Calculated properties

| Formula | Symmetry | System | Functional | Remark | Average nearest-neighbour interatomic distance [angstrom] | Minimum interatomic distance [angstrom] |
|---|---|---|---|---|---|---|
| Fe2BaSi2 (101) | I4/mmm, tetragonal | 15.2 Å thick film | DFT-r2SCAN | doubtful: the cells may be in different spin or electronic states, so their differences needn't come from the stated change | 2.481 | 2.248 |